Computed values

- P-421m BaS3(100) on Amm2 La4O4Se3(100): r2SCAN+rVV10 work of interfacial separation 0.563 J/m², shortest nearest-neighbor distance across the interface 2.93 Å, interface dipole 0.407 eV